First-principles data

At the DFT-r2SCAN level, TiCrP (P6̄2m) shows a density of 5.72 g/cm³, an energy above competing phases of -62 meV/atom, a cohesive energy of 4.79 eV/atom and a states at Fermi level of 0.40 per eV per atom.
According to r²SCAN+rVV10, Sn₄O₇ (Pm) (spin polarization neglected) has a density of 6.82 g/cm³, a cohesive energy of 4.81 eV/atom and a states at Fermi level of 0.008 per eV per atom.
According to r²SCAN+rVV10, Mg2ZnBN3 (P63/mmc) has a density of 3.30 g/cm³ and a cohesive energy of 4.60 eV/atom.
According to DFT-r2SCAN, Li₃PtSi (R3m) has a density of 5.89 g/cm³, a cohesive energy of 3.65 eV/atom and a states at Fermi level of 0.164 per eV per atom.
At the DFT-r2SCAN level, HgCd₂ (I4/mmm) shows a density of 10.32 g/cm³, an energy above competing phases of -2 meV/atom, a cohesive energy of 0.87 eV/atom and a states at Fermi level of 0.28 per eV per atom.
According to DFT-r2SCAN, Sr₅Ta₄O₁₅ (P3̄c1) has a density of 7.28 g/cm³, an energy above competing phases of -15 meV/atom and a cohesive energy of 6.80 eV/atom.
According to r²SCAN+rVV10, rubidium magnesium phosphate (Pna2₁) has a density of 3.13 g/cm³, an energy above competing phases of -21 meV/atom and a cohesive energy of 5.26 eV/atom.
According to DFT-r2SCAN, Mg2Cu (Fddd) has a density of 3.50 g/cm³, an energy above competing phases of -32 meV/atom, a cohesive energy of 2.53 eV/atom and a states at Fermi level of 0.28 per eV per atom.
According to DFT-r2SCAN, α-sodium azide has a density of 1.93 g/cm³, an energy above competing phases of -20 meV/atom and a cohesive energy of 3.99 eV/atom. Experimentally, NaN3 (R-3m) has a density of 1.85 g/cm³ (298 K).
At the DFT-r2SCAN level, MgCo₂B₂ (Fddd) shows a density of 5.06 g/cm³, an energy above competing phases of 73 meV/atom, a cohesive energy of 4.85 eV/atom and a states at Fermi level of 0.08 per eV per atom.
According to r²SCAN+rVV10, Li₂AgBiSe₃ (R3m) has a density of 6.03 g/cm³, an energy above competing phases of 32 meV/atom and a cohesive energy of 3.21 eV/atom.
According to DFT-r2SCAN, K₂Lu₃Zn₆Ge₄ (P3m1) has a density of 6.40 g/cm³, an energy above competing phases of 61 meV/atom, a cohesive energy of 3.01 eV/atom and a states at Fermi level of 0.24 per eV per atom.
According to r²SCAN+rVV10, Re₂Sb₄O₁₃ (P2₁/c) has a density of 5.81 g/cm³, an energy above competing phases of 80 meV/atom and a cohesive energy of 4.94 eV/atom.
According to r²SCAN+rVV10, K2HfS2F2 (Pbam) has a density of 3.96 g/cm³, an energy above competing phases of 48 meV/atom and a cohesive energy of 4.96 eV/atom.
At the DFT-r2SCAN level, Ti2MoB4 (Pmm2) shows a density of 5.87 g/cm³, an energy above competing phases of 24 meV/atom, a cohesive energy of 6.61 eV/atom and a states at Fermi level of 0.15 per eV per atom.
At the r²SCAN+rVV10 level, BaSrNH (R3̄m) shows a density of 4.76 g/cm³, an energy above competing phases of 3 meV/atom and a cohesive energy of 3.60 eV/atom.
According to DFT-r2SCAN, NaTlO₂ (R3̄m) has a density of 8.02 g/cm³, an energy above competing phases of -151 meV/atom and a cohesive energy of 3.42 eV/atom.
At the r²SCAN+rVV10 level, Rb₂ZnGeSe₄ (P2₁) shows a density of 4.38 g/cm³ and a cohesive energy of 3.23 eV/atom.
According to r²SCAN+rVV10, alphaII-vanadium oxyphosphate has a density of 3.51 g/cm³, an energy above competing phases of -82 meV/atom and a cohesive energy of 5.72 eV/atom.
At the DFT-r2SCAN level, ZnPd(CN)4 (I-4m2) shows a density of 2.49 g/cm³, an energy above competing phases of 333 meV/atom and a cohesive energy of 5.31 eV/atom.
At the DFT-r2SCAN level, Tm₂Ir₃Al (P6₃/mmc) shows a density of 15.10 g/cm³, an energy above competing phases of -34 meV/atom and a states at Fermi level of 0.40 per eV per atom.
According to DFT-r2SCAN, Mg₂Hg₂In (I4mm) has a density of 8.56 g/cm³, a cohesive energy of 1.49 eV/atom and a states at Fermi level of 0.35 per eV per atom.
According to r²SCAN+rVV10, SiOTe (Cmc2₁) has a density of 3.96 g/cm³, an energy above competing phases of 128 meV/atom and a cohesive energy of 4.83 eV/atom.
According to DFT-r2SCAN, Li₂MnN₂ (P3̄m1) has a density of 3.89 g/cm³.